DFT results

adsorbate-free Al (111) facet, reacted MoF6 (split into F4Mo (on Al) and 2 × F (on Al)), adsorption density 0.91 nm⁻² by r²SCAN on r²SCAN+rVV10 geometries (remark: other products may be lower) -> work function with the adsorbate 4.98 eV
adsorbate-free Cu (111) facet, intact adsorbed As(NMe2)3, adsorption density 1.14 nm⁻² by r²SCAN on r²SCAN+rVV10 geometries -> work function with the adsorbate 3.12 eV